Q: What does hybrid DFT (HSE06) give for Cu₅Si (#189) (remark: doubtful: it includes the strain energy of another functional's geometry)?
A: The ΔEf is -0.04 eV/atom.

Task: estimate the hybrid DFT (HSE06) result for La₃SnO (#221) (-1.6% biaxial strain in the (001) plane).
Answer: density of states N(E) averaged over approximately EF ± 0.2 eV 0.753 states/eV per atom, E(ε) − E(0) 5.807 meV/atom and mean biaxial stress (tension positive) -2.384 GPa